Simulation summary

H2 adsorbed on Ru(0001) already carrying 5.9 C2H5 adsorbates per square nanometre (A = 1.02 nm²) was studied in optB88-vdW//rev-vdW-DF2 (remark: a rough estimate, and no saddle), where its E_pen through the adlayer (relative to the gas phase) equals 0.24 eV.
Al(CH3)3 adsorbed on the Cl-precovered (7.5 nm⁻²), Al/Ni-terminated NiAl(110) surface (A = 0.94 nm²) was studied in RPBE//rev-vdW-DF2 (remark: a rough estimate, and no saddle), where its E_pen through the adlayer (relative to the gas phase) equals 1.73 eV.
H2 adsorbed on Ir(111) with an I precoverage of 6.8 nm⁻² (A = 1.03 nm²) was studied in r2SCAN+rVV10//rev-vdW-DF2 (remark: a rough estimate, and no saddle), where its E_pen through the adlayer (relative to the gas phase) equals 0.75 eV.